DFT results

NaLi2TlI4 in I-42m by r2SCAN+rVV10 shifted to the HSE06 gap → RI (long-wavelength limit) 1.85, electronic part of the relative permittivity (εel) 3.41, refractive index at 589 nm 1.91, optical birefringence (λ → ∞) 0.031, birefringence at 589 nm 0.035, V-number 18
Sr13Pt2 intermetallic in P-1 by r2SCAN → stiffness coefficient c44 11.4 GPa, stiffness coefficient c55 8.7 GPa, stiffness coefficient c66 8.5 GPa, stiffness coefficient c14 0.9 GPa, stiffness coefficient c15 -2.3 GPa, stiffness coefficient c16 2.4 GPa
BaCaPt2Sn2 intermetallic in P-3m1 by r2SCAN → PDOS(EF) of barium 5d orbitals per eV per atom of Ba 0.58, PDOS(EF) of calcium 3d orbitals per eV per atom of Ca 0.36, PDOS(EF) of platinum 5d orbitals per eV per atom of Pt 0.40, PDOS(EF) of tin 5s orbitals per eV per atom of Sn 0.025, PDOS(EF) of tin 5p orbitals per eV per atom of Sn 1.01
strontium indium nitride (Sr4In2N) in I41/amd by r2SCAN → stiffness coefficient c11 70.3 GPa, stiffness coefficient c12 25.4 GPa, stiffness coefficient c13 21.5 GPa, stiffness coefficient c33 57.6 GPa, stiffness coefficient c44 27.2 GPa, stiffness coefficient c66 31.2 GPa